Calculated properties

uncovered (111) face of aluminum, surface Al atom (bonded to 6 Al, and to Cl of the adsorbate; 0.3 Å above the adsorbate-free surface's top heavy atom) beside the adsorbed product of the step SiH2Cl* → SiH2* + Cl* (earlier: SiH2Cl2 dissociates at its bond to Cl), coverage 0.91 per nm²
functional: RPBE ΔSCF on r2SCAN+rVV10 geometries
remark: its lab check passed, but had no case like this; the product may have lower forms
core-level Al 2p3/2 binding energy (from the Fermi level, calibrated to one measured line): 73.00 eV
core-level Al 2p3/2 binding-energy shift (relative to the substrate's own line): 0.36 eV

O(2×2)/Ru(0001) surface with hcp-site O at 1/4 ML coverage, C atom (bonded to 3 H and C; C-C 1.53 Å) of intact adsorbed ZnEt2, coverage 0.57 per nm²
functional: r2SCAN on r2SCAN+rVV10 geometries
remark: at best metastable, as a reacted form is lower
Bader charge of C (ground state): 0.02 e
Bader charge of C (with the core hole, counting its charge): -1.08 e
adsorbate's gain of Bader electrons with the core hole (which overstates the charge transfer): 0.34

monoclinic ZrO2 (P21/c), Bi on Zr's site, charge 0, spin 1/2, about C1 symmetry, nucleus: O with 3 Zr at 2.13 to 2.26 Å and 1 Bi at 2.35 Å, 2.35 Å from the atom with the most spin
functional: HSE06
remark: this charge is never the stable one
isotropic ¹⁷O hyperfine coupling a: -27.4 MHz
axial ¹⁷O hyperfine coupling b (A∥ = a + 2b): -9.82 MHz
quadrupole coupling eQVzz/h of ¹⁷O: -2.05 MHz
field-gradient asymmetry η: 0.20
net spin on the atom (in its Voronoi cell): 0.062 electrons
net s spin on the atom (in its PAW sphere): 0.004 electrons

substitutional Ta (on Ti) at the (131) twin interface in Strukturbericht C54 TiSi2, 1.37 solute atoms per nm², with a the shortest axis and c the longest
functional: LAK + Landauer transport
remark: the same calculation in r2SCAN missed its lab check on pure metals' clean boundaries; the solute hardly binds there; the solute's site lies off the boundary plane; may not be converged
specific resistance added to the clean boundary's: 0.040 fΩ m²
specific resistance: 1.95 fΩ m²
mean electron reflection probability: 55.0 %
Landauer conductance per area: 0.2825 ×10¹⁵ S/m²

CHOH* on CH2CHCH2-precovered Ir(211), 1.8 CH2CHCH2 nm⁻², 1.09 nm² cell
functional: r2SCAN+rVV10//rev-vdW-DF2
remark: the same calculation in rev-vdW-DF2 missed its lab check on clean surfaces
formation energy (against CH4(g), H2O(g) and H2(g)): 0.51 eV
change in adsorption energy from the clean surface (positive if weaker): 0.04 eV

Si2Cl6 on Ni/Si-terminated NiSi(111) with 1.3 iPr-amd nm⁻² preadsorbed, 1.54 nm² cell, iPr-amd: N,N'-diisopropylacetamidinate
functional: optB88-vdW//rev-vdW-DF2
remark: the same calculation in rev-vdW-DF2 missed its lab check on clean surfaces; the clean surface's cell may differ in width
change in adsorption energy from the clean surface (positive if weaker): -0.16 eV

solid Hg(SiMe3)2, molecular crystal, space group Ccce, 4 formula units per primitive cell
functional: PBE0-D4//rev-vdW-DF2
remark: the same calculation in rev-vdW-DF2 missed its lab check on differences between like compounds; melting and decomposition are ignored; this method overstates metal-organics' vapor pressures, on average over tenfold; a very soft mode may overstate the entropy and pressure
log10 of the vapor pressure in Pa (25 °C): 1.2
log10 of the vapor pressure in Pa (75 °C): 3.3
log10 of the vapor pressure in Pa (125 °C): 4.8
sublimation temperature at a vapor pressure of 1 Torr: 319 K

hydroxylated anatase TiO2(001) surface (4.7 terminal OH/nm²), Hf atom (bonded to 4 I, and to 2 O of the surface) of intact adsorbed HfI4, coverage 0.78 per nm²
functional: PBEsol ΔSCF on r2SCAN+rVV10 geometries
remark: its lab check passed, but had no case like this; the real surface's full reconstruction is left out; its calibration, in a metal, may not carry over; less sure for a transition metal in a compound
core-level Hf 4f7/2 binding energy (from the vacuum level of the adsorbate-free surface, calibrated to one measured line): 21.95 eV

amorphous In-Ga-Zn-O (In:Ga:Zn = 2:3:1), Ga atom (bonded to 4 O; 3.83 Å from the defect) at an O vacancy holding one H (charge -1; as H on metal; the missing O was bonded to 2 In, 1 Ga and 1 Zn; nearest metals In at 1.7 Å, Zn at 2.2 Å, Ga at 2.3 Å, In at 3.1 Å and Ga at 3.4 Å)
functional: r²SCAN
remark: such values missed their lab check; a learned potential made the glass; it may ionize in a larger cell; metals trap two of the electrons, and in HSE06 such forms are almost never as stable as charge +1
quadrupole coupling C_Q of ⁷¹Ga: -16.0 MHz
field-gradient asymmetry η: 0.52

β-Si3N4, titanium-hydrogen pair (Ti_Si–H_i), in its lowest form at each charge
functional: DD-r2SCAN
remark: the supercell may bias an open shell's anisotropy; not checked against measurements
lowest principal value of the elastic dipole (positive if it expands the crystal) (charge 0): 9.0 eV
middle principal value of the elastic dipole (positive if it expands the crystal) (charge 0): 21.3 eV
highest principal value of the elastic dipole (positive if it expands the crystal) (charge 0): 22.4 eV

CF2 on the (101) surface of α-cristobalite SiO2 carrying 4.9 Si–H groups per nm², coverage 0.61 per nm², intact
functional: r2SCAN+rVV10
remark: at best metastable, as a reacted form is lower in r2SCAN+rVV10
deformation energy of the surface: 0.01 eV
deformation energy of the adsorbate: 0.00 eV
interaction energy of the deformed adsorbate and surface: -0.22 eV
nonlocal dispersion term of the adsorption energy: -0.12 eV
zero-point energy change on adsorption: 0.02 eV
highest harmonic wavenumber of the adsorbate: 1213 cm-1

wurtzite ZnO, aluminum incorporated on the zinc sublattice (Al_Zn), charge +1, C3v symmetry, local vibrational mode: the highest of 5, 2-fold degenerate
functional: r²SCAN
share of the mode's kinetic energy (on the defect's Al): 0.40
share of the mode's kinetic energy (on an O 1.79 Å from the defect's Al, the highest in share of 3 such): 0.19
share of the mode's kinetic energy (on an O 1.79 Å from the defect's Al, the 2nd highest in share of 3 such): 0.18
share of the mode's kinetic energy (on an O 1.79 Å from the defect's Al, the 3rd highest in share of 3 such): 0.18

Si0.5Ge0.5(100), with OH on each dimer's Si and H on its Ge, on alternate sides of the row, band of the Si-O stretch of OH bonded to Si (mixed with the bend of OH bonded to Si; motion of the slab's own bonds; the lower in wavenumber of 2 such; 2 modes per cell) at the reacting site before the step O-H* + Hf(NMe2)4 → O-Hf(NMe2)3* + HNMe2, 1.2 nm² cell
functional: PBEsol
remark: not checked against measurements; one random arrangement of the alloy
infrared intensity (per cell, field normal to the surface): 150 km/mol

Ti2AlC (P63/mmc, #194), cleavage along the (0001) plane, MAX-phase structure, cut between atomic planes 2.28 Å apart, with Ti outermost on one side and Al on the other
functional: PBEsol on rescaled r2SCAN geometries
remark: not checked against measurements
relaxed work of separation (both faces together, in the 1×1 cell): 4.05 J/m²
rigid work of separation (both faces together, unrelaxed): 4.09 J/m²
peak traction (in rigid separation, estimated at r2SCAN's peak opening): 26.0 GPa

6-atom Bi cluster on the bare TaC(100) surface, lowest flat-lying form
functional: r2SCAN+rVV10
shortest Bi-Bi distance within the cluster: 3.04 Å
shortest distance to a surface C atom: 2.30 Å
net Bader charge on the cluster: -0.25 e
net Hirshfeld spin moment on the cluster: 0.0 μB
adhesion energy against the free cluster frozen in this shape (positive if bound): 9.41 eV

amorphous indium zinc oxide with an atomic In:Zn ratio of 1:1, In atom (bonded to 5 O and 1 H; to 6 O without the defect; 1.99 Å from the defect) at an O vacancy holding two H (charge +2; as one H on metal and a hydroxyl; the missing O was bonded to 3 In; nearest metals In at 1.9 Å, In at 2.3 Å, In at 2.7 Å, Zn at 3.3 Å and Zn at 3.4 Å)
functional: r²SCAN
remark: not checked against measurements; a learned potential made the glass; includes a lasting rearrangement of the glass; without the cell's charged background, about 0.2 eV higher per unit of positive charge; with the core hole its sign may differ
initial-state In 1s binding-energy shift (relative to its element's mean in the defect-free film): -0.03 eV
initial-state In 1s binding-energy shift (relative to the same atom without the defect): 0.14 eV

gas-phase ion-pair formation e⁻ + MoO(NMe2) → MoO⁻ + NMe2⁺ (rearranged) + e⁻
functional: r2SCAN-D4//ωB97X-D3(BJ)
remark: not checked against measurements; a ground state's spin is unsure
thermochemical threshold energy at 0 K: 8.61 eV

a-Al2O3-coated a-InGa3Zn2O8, Al atom (bonded to 4 O at 1.74 to 1.81 Å; 2.2 Å from the defect's centre; 0.2 Å into the amorphous InGa3Zn2O8 from the interface) at an O vacancy (charge +2; 0.2 Å into the amorphous InGa3Zn2O8 from the interface) in a stack
functional: r2SCAN ΔSCF on HSE06 geometries
remark: atoms' shifts narrowly missed their lab check; one small model of the interface; includes a wider rearrangement of the stack; the frozen core made Al's shifts 12% off in test molecules
core-level Al 2p binding-energy shift (relative to the same atom without the defect): 0.26 eV

PtSSe/SnS2 heterobilayer (PtSSe on top, ordered S-Pt-Se from the bottom) under interlayer sliding from AbC AbC to AbC BcA stacking, sites lettered from the bottom, anions in capitals, strained to a common lattice
functional: optB86b-vdW
remark: not checked against measurements; sensitive to the choice of valence shells
interlayer binding energy (in AbC AbC stacking): 22.67 meV/Å²
sliding barrier (out of AbC AbC stacking): 29.12 meV per unit cell
sliding barrier per area (out of AbC AbC stacking): 2.529 meV/Å²
sliding barrier (out of AbC BcA stacking): 18.19 meV per unit cell
peak interlayer shear stress (out of AbC AbC stacking): 600 MPa

ordered Hf0.5Zr0.5O2 (Pc, #7), nitrogen-tungsten pair (N_O–W_Hf), polar orthorhombic phase, Hf and Zr in alternate (001) planes, charge -1, spin 1, on the O site with 2 Hf and 2 Zr at a mean 2.19 Å, about C1 symmetry, nucleus: Zr with 7 O at 2.04 to 2.25 Å, 3.44 Å from the atom with the most spin
functional: HSE06
remark: hardly checked against measurements for such a metal; the isotropic part lacks core polarization
axial ⁹¹Zr hyperfine coupling b (A∥ = a + 2b): -0.30 MHz

amorphous In-Ga-Zn-O (In:Ga:Zn = 3:2:1), O atom (bonded to 1 In and 2 Ga; to 2 In and 2 Ga without the defect; 3.22 Å from the defect) at interstitial H (charge -1; as a hydroxyl; nearest metals Ga at 2.4 Å, In at 2.8 Å, In at 3.0 Å, In at 3.2 Å and Ga at 3.2 Å)
functional: r²SCAN
remark: such values missed their lab check; a learned potential made the glass; it may ionize in a larger cell; metals trap two of the electrons, and in HSE06 such forms are almost never as stable as charge +1; includes a lasting rearrangement of the glass
quadrupole coupling C_Q of ¹⁷O: 4.82 MHz
field-gradient asymmetry η: 0.31

tetragonal rutile SnO2, zinc-zinc pair (Zn_Sn–Zn_Sn), charge -3, spin 1/2, about Cs symmetry, nucleus: Zn with 6 O at 2.01 to 2.15 Å, part of the defect, 2.15 Å from the atom with the most spin
functional: r2SCAN on HSE06 geometries
remark: the isotropic part lacks core polarization
isotropic ⁶⁷Zn hyperfine coupling a: -9.31 MHz
axial ⁶⁷Zn hyperfine coupling b (A∥ = a + 2b): -0.58 MHz

WBr5* on Si-terminated tetragonal WSi2(112) precovered with 14.5 Si*/nm², 1.24 nm² cell
functional: rev-vdW-DF2
remark: it may split as it lands; the search may have missed a lower arrangement of the layer
net Bader charge on the adsorbate: -1.19 e
work function change on adsorption: 0.60 eV
highest harmonic wavenumber of the adsorbate: 221 cm-1

C-substituted BAs (F-43m, As-site dopant fraction 3.12%, dopant concentration 1.1×10²¹ cm⁻³), periodic array of neutral dopants, at the undoped r2SCAN lattice, no spin-orbit coupling
functional: r²SCAN
remark: not checked against measurements
band velocity relative to the undoped band's (corrected for the array's band folding, at the Fermi surface): 0.98
spectral weight kept by the unfolded band (at the Fermi surface): 97 %
share of the band on C (at the Fermi surface): 1.7 %
share of the band on the replaced atom before doping (at the Fermi surface): 1.7 %